Im-3m Nb(111) on P63/mmc Lu(0001)
functional: r2SCAN+rVV10
work of separation: 3.20 J/m2
shortest nearest-neighbour distance across the interface: 2.73 Å
contact potential Vc: 0.304 eV

DyCl₃(010) on top of Sr₄P₂O(101)
functional: r2SCAN+rVV10
work of separation: 0.426 J/m2
shortest nearest-neighbour distance across the interface: 3.02 Å
interface dipole (ID): 1.45 eV

LaMg₂(110) on top of BeS(110)
functional: r2SCAN+rVV10
remark: this method failed a lab check: work of separation
work of separation: 1.02 J/m2

In(101) on top of Pd₁₃Te₃(111)
functional: r2SCAN+rVV10
work of separation: 2.97 J/m2
shortest nearest-neighbour distance across the interface: 2.64 Å
contact potential Vc: -0.759 eV

Ru₂Si(010) on top of HfMo₂(110)
functional: r2SCAN+rVV10
work of separation: 5.17 J/m2
shortest nearest-neighbour distance across the interface: 2.42 Å
contact potential Vc: 0.739 eV

BaF₂(111) on top of BaSe₃(100)
functional: r2SCAN+rVV10
work of separation: 0.507 J/m2
shortest nearest-neighbour distance across the interface: 2.52 Å
interface dipole (ID): -0.952 eV

R-3m KPrO2(0001) on P63/mmc MoSe2(0001)
functional: r2SCAN+rVV10
work of separation: 0.247 J/m2
shortest nearest-neighbour distance across the interface: 3.28 Å
interface dipole (ID): -2.09 eV

Nb₃Ge(110) on top of TiNiSn(110)
functional: r2SCAN+rVV10
remark: this method failed a lab check: work of separation
work of separation: 3.74 J/m2

VH₂(111) on top of Cu(111)
functional: r2SCAN+rVV10
work of separation: 2.40 J/m2
shortest nearest-neighbour distance across the interface: 1.80 Å
contact potential Vc: -0.362 eV

P6/mmm ScB2(10-11) on F-43m AlAs(110)
functional: r2SCAN+rVV10
remark: this method failed a lab check: work of separation
work of separation: 1.69 J/m2

PbS(100) on top of InGaP₂(100) [zincblende (110)]
functional: r2SCAN+rVV10
work of separation: 0.467 J/m2
shortest nearest-neighbour distance across the interface: 2.12 Å
interface dipole (ID): -1.19 eV

P-3m1 CaMg2As2(10-11) on Fm-3m RbF(100)
functional: r2SCAN+rVV10
work of separation: 0.504 J/m2
shortest nearest-neighbour distance across the interface: 1.96 Å
interface dipole (ID): 2.54 eV

P-62m SrP(10-10) on Fd-3m Ge(100)
functional: r2SCAN+rVV10
work of separation: 1.67 J/m2
shortest nearest-neighbour distance across the interface: 2.36 Å
interface dipole (ID): -1.92 eV

Cmc21 BaZnF4(010) on Fd-3m Mg2GeO4(110)
functional: r2SCAN+rVV10
work of separation: 1.18 J/m2
shortest nearest-neighbour distance across the interface: 1.98 Å
interface dipole (ID): 0.182 eV

NbIr₃(110) on top of Hf₅Te₄(110), coincidence cell 3
functional: r2SCAN+rVV10
work of separation: 3.20 J/m2
shortest nearest-neighbour distance across the interface: 2.52 Å
contact potential Vc: 1.04 eV

MnAs(101̄0) on top of Cu(111), coincidence cell 2
functional: r2SCAN+rVV10
work of separation: 2.05 J/m2
shortest nearest-neighbour distance across the interface: 2.32 Å
contact potential Vc: 0.0348 eV